[DFT-PBEsol] ordered BaMg₀.₅Cd₀.₅ZnSe₃ (C2/m): theoretical band-gap energy = 1.86 eV
[HSEsol] 2H-CuAlO2 (P63/mmc): theoretical band-gap energy = 3.61 eV